{"formula": "atomic Cl adsorbed on graphite(0001)", "case": "coverage 0.77 per nm²", "xc": "r²SCAN+rVV10", "shortest nonbonded distance from adsorbate Cl to surface C [Å]": 2.89}